Calculated properties

Formula  System  Functional  Remark  Result
non-crystalline InGaZnO4  O atom (neighbours Ga at 1.96 Å (which has 5 O), Zn at 1.97 Å (4 O), In at 2.11 Å (6 O), In at 2.23 Å (6 O)), quenched, defect-free, sample ID 2, 1 eV broadening applied, energy calibrant: measured ZnO peak  r2SCAN with a full core hole  such values missed their lab check; a learned potential made the glass  oxygen K-edge XAS onset (0.25 Mb cross-section threshold) 532.35 eV; center of gravity of the O K-edge absorption from 528 to 548 eV 538.60 eV; position of the 1st of 2 absorption peaks at the O K edge 534.5 eV; O K-edge XAS peak position (peak 2 of 2) 538.8 eV
amorphous InGaZnO_x (In/Ga/Zn molar ratio 1/1/2)  O atom (neighbours Zn at 1.99 Å (which has 4 O), In at 2.07 Å (5 O), In at 2.13 Å (6 O), Ga at 2.25 Å (5 O)), quenched, defect-free, sample ID 3, 1 eV broadening applied, energy calibrant: measured ZnO peak  r2SCAN with a full core hole  such values missed their lab check; a learned potential made the glass  oxygen K-edge XAS onset (0.25 Mb cross-section threshold) 531.79 eV; center of gravity of the O K-edge absorption from 528 to 548 eV 538.51 eV; position of the 1st of 2 absorption peaks at the O K edge 533.5 eV; O K-edge XAS peak position (peak 2 of 2) 539.9 eV
amorphous oxide of In and Ga in the atomic ratio 3:1  O atom (neighbours In at 2.12 Å (which has 5 O), In at 2.17 Å (6 O), In at 2.17 Å (5 O)), quenched, defect-free, sample ID 3, 1 eV broadening applied, energy calibrant: measured ZnO peak  r2SCAN with half a core hole  such values missed their lab check; a learned potential made the glass  oxygen K-edge XAS onset (0.25 Mb cross-section threshold) 531.25 eV; center of gravity of the O K-edge absorption from 528 to 548 eV 538.01 eV; position of the 1st of 4 absorption peaks at the O K edge 533.1 eV; O K-edge XAS peak position (peak 2 of 4) 535.6 eV; E_peak (O K-edge absorption, peak 3 of 4) 539.7 eV; X-ray absorption peak energy E_p (O K edge, 4th of 4 peaks) 545.8 eV
amorphous InGaZnO_x (In/Ga/Zn molar ratio 3/1/2)  random O atom, defects: none  r2SCAN with half a core hole  such values missed their lab check; a learned potential made the glass  mean O K-edge absorption onset over 32 sites (cross-section threshold 0.25 Mb, 1 eV broadening, calibrated to the measured ZnO peak) 531.69 eV; O K-edge XAS leading-edge position at a cross section of 0.25 Mb, minimum over 32 absorbing sites, with 1 eV broadening and energies calibrated to the measured ZnO peak 530.67 eV; 32-site maximum of the O K-shell photoabsorption threshold E_th (0.25 Mb crossing, 1 eV smearing, calibrated to the experimental ZnO peak position) 533.14 eV; 1σ dispersion in the onset position of the oxygen K absorption edge over 32 sites 0.54 eV; mean O K-edge absorption onset over the 4 sites bonded to 3 In (cross-section threshold 0.25 Mb, 1 eV broadening, calibrated to the measured ZnO peak) 531.12 eV; site-averaged oxygen K-edge X-ray absorption onset for the 8 atoms bound to 3 indium and 1 zinc (taken at 0.25 Mb after 1 eV broadening and calibration to the experimental peak of ZnO) 531.68 eV
amorphous In-Ga-Zn oxide (In:Ga:Zn = 3:1:1)  O atom (neighbours Ga at 1.83 Å (which has 4 O), Ga at 2.06 Å (5 O), In at 2.07 Å (5 O)), defect-free, quenched sample 3, 1 eV broadening, energy scale calibrated to ZnO's measured peak  r2SCAN with a full core hole  such values missed their lab check; a learned potential made the glass  oxygen K-edge XAS onset (0.25 Mb cross-section threshold) 531.62 eV; center of gravity of the O K-edge absorption from 528 to 548 eV 538.62 eV; position of the 1st of 3 absorption peaks at the O K edge 534.8 eV; O K-edge XAS peak position (peak 2 of 3) 539.9 eV; E_peak (O K-edge absorption, peak 3 of 3) 544.3 eV
amorphous In-Ga-Zn oxide (In:Ga:Zn = 1:3:6)  O atom (neighbours Zn at 1.86 Å (which has 4 O), Zn at 1.90 Å (4 O), Zn at 1.92 Å (4 O)), defect-free, quenched sample 1, 1 eV broadening, energy scale calibrated to ZnO's measured peak  r2SCAN with a full core hole  such values missed their lab check; a learned potential made the glass  oxygen K-edge XAS onset (0.25 Mb cross-section threshold) 531.66 eV; center of gravity of the O K-edge absorption from 528 to 548 eV 538.45 eV; position of the 1st of 3 absorption peaks at the O K edge 534.4 eV; O K-edge XAS peak position (peak 2 of 3) 536.9 eV; E_peak (O K-edge absorption, peak 3 of 3) 542.7 eV
amorphous InGaZnO_x (In/Ga/Zn molar ratio 1/3/2)  O atom (neighbours Ga at 1.87 Å (which has 4 O), Ga at 1.92 Å (3 O), In at 2.09 Å (5 O); 2.3 Å from the defect) at an O vacancy (charge 0; the missing O was bonded to 1 In, 1 Ga and 1 Zn; nearest metals Ga at 1.4 Å, Zn at 1.6 Å, In at 2.4 Å, Ga at 3.1 Å and In at 3.4 Å), spectrum broadened by 1 eV, photon energies calibrated using the experimental ZnO peak  LAK with a full core hole on r2SCAN geometries  such values missed their lab check; a learned potential made the glass  oxygen K-edge XAS onset (0.25 Mb cross-section threshold) 531.41 eV; center of gravity of the O K-edge absorption from 528 to 548 eV 538.61 eV; position of the 1st of 3 absorption peaks at the O K edge 534.5 eV; O K-edge XAS peak position (peak 2 of 3) 539.2 eV; E_peak (O K-edge absorption, peak 3 of 3) 546.3 eV
amorphous InGaZnO_x (In/Ga/Zn molar ratio 1/2/1)  random O atom, defects: none  r2SCAN with a full core hole  such values missed their lab check; a learned potential made the glass  O K-edge XAS leading-edge position at a cross section of 0.25 Mb, averaged across the 4 absorbing atoms each bonded to 2 In, 1 Ga and 1 Zn, with 1 eV broadening and energies calibrated to the measured ZnO peak 532.24 eV; site-averaged oxygen K-edge X-ray absorption onset for the 5 atoms bound to 1 indium and 2 gallium (taken at 0.25 Mb after 1 eV broadening and calibration to the experimental peak of ZnO) 532.52 eV; O K-edge XAS leading-edge position at a cross section of 0.25 Mb, averaged across the 3 absorbing atoms each bonded to 1 In, 2 Ga and 1 Zn, with 1 eV broadening and energies calibrated to the measured ZnO peak 532.84 eV; O K-edge XAS leading-edge position at a cross section of 0.25 Mb, averaged across the 3 absorbing atoms each bonded to 1 In, 1 Ga and 1 Zn, with 1 eV broadening and energies calibrated to the measured ZnO peak 531.90 eV; site-averaged O K-edge XANES centroid (32 sites, range 528–548 eV, broadening 1 eV, aligned to the experimental ZnO peak) 538.60 eV; lowest O K-edge XAS centroid among 32 sites (528–548 eV window, 1 eV broadening, aligned to the experimental peak of ZnO) 538.06 eV
amorphous oxide of In and Zn in the atomic ratio 1:3  O atom (neighbours Zn at 1.96 Å (which has 4 O), Zn at 1.97 Å (4 O), Zn at 2.04 Å (4 O), In at 2.10 Å (6 O)), quenched, defect-free, sample ID 3, 1 eV broadening applied, energy calibrant: measured ZnO peak  LAK with a full core hole on r2SCAN geometries  such values missed their lab check; a learned potential made the glass  oxygen K-edge XAS onset (0.25 Mb cross-section threshold) 531.81 eV; center of gravity of the O K-edge absorption from 528 to 548 eV 538.59 eV; position of the 1st of 3 absorption peaks at the O K edge 536.8 eV; O K-edge XAS peak position (peak 2 of 3) 539.1 eV; E_peak (O K-edge absorption, peak 3 of 3) 545.1 eV
amorphous InGaZnO_x (In/Ga/Zn molar ratio 10/1/1)  O atom (neighbours Ga at 1.88 Å (which has 4 O), In at 2.06 Å (4 O), In at 2.07 Å (5 O)), quenched, defect-free, sample ID 4, 1 eV broadening applied, energy calibrant: measured ZnO peak  r2SCAN with a full core hole  such values missed their lab check; a learned potential made the glass  oxygen K-edge XAS onset (0.25 Mb cross-section threshold) 531.94 eV; center of gravity of the O K-edge absorption from 528 to 548 eV 538.33 eV; position of the 1st of 2 absorption peaks at the O K edge 533.5 eV; O K-edge XAS peak position (peak 2 of 2) 546.1 eV
amorphous oxide of In and Ga in the atomic ratio 1:1  O atom (neighbours Ga at 1.82 Å (which has 5 O), In at 2.04 Å (6 O), In at 2.13 Å (6 O)), quenched sample #2, defects: none, rearranged to lower energy, broadening: 1 eV, energy calibration: measured ZnO peak  LAK with a full core hole on r2SCAN geometries  such values missed their lab check; a learned potential made the glass  oxygen K-edge XAS onset (0.25 Mb cross-section threshold) 532.16 eV; center of gravity of the O K-edge absorption from 528 to 548 eV 538.52 eV; position of the 1st of 3 absorption peaks at the O K edge 534.7 eV; O K-edge XAS peak position (peak 2 of 3) 538.4 eV; E_peak (O K-edge absorption, peak 3 of 3) 544.1 eV
non-crystalline Ga2O3  O atom (neighbours Ga at 1.80 Å (which has 4 O), Ga at 1.82 Å (4 O), Ga at 2.34 Å (4 O); 3.01 Å from the defect) at an O vacancy (charge 0; the missing O was bonded to 3 Ga; nearest metals Ga at 1.1 Å, Ga at 1.7 Å, Ga at 2.6 Å, Ga at 3.1 Å and Ga at 3.5 Å), spectrum broadened by 1 eV, photon energies calibrated using the experimental ZnO peak  LAK with a full core hole on r2SCAN geometries  such values missed their lab check; a learned potential made the glass  oxygen K-edge XAS onset (0.25 Mb cross-section threshold) 531.89 eV; center of gravity of the O K-edge absorption from 528 to 548 eV 538.50 eV; position of the 1st of 3 absorption peaks at the O K edge 535.0 eV; O K-edge XAS peak position (peak 2 of 3) 539.3 eV; E_peak (O K-edge absorption, peak 3 of 3) 545.1 eV